First-principles data

crystal & symmetry & method & highest LO frequency of the IR-active modes [cm^-1] \\
\hline
tin disulfide & R-3m, No. 166 & r²SCAN and r²SCAN+rVV10 & 362 \\
BiSbTe3 & R3m & r²SCAN and r²SCAN+rVV10 & 166 \\
baddeleyite-type TiO2 & P21/c & r2SCAN meta-GGA & 850 \\
Cu2ZnSnS4 & Pmn21 & r2SCAN meta-GGA & 362 \\
CaInMo2O8 & I-4, No. 82 & r²SCAN+U and HSE06 & 864 \\
MgGa2Te3Se & P1 & r²SCAN and r²SCAN+rVV10 & 292 \\
NaZn(CO3)(OH) & Pc, No. 7 & r2SCAN meta-GGA & 3417 \\
CaO4V2 & P2_1/c, No. 14 & r²SCAN+U and HSE06 & 728 \\
CrMgO7P2 & C2, No. 5 & r²SCAN+U and HSE06 & 1259 \\
Y4O4Se3 & Amm2 & r2SCAN meta-GGA & 553 \\
BO9Pr3W & P6_3, No. 173 & r2SCAN meta-GGA & 1342 \\
C9H20Br5N & I-4, No. 82 & r²SCAN and r²SCAN+rVV10 & 3138 \\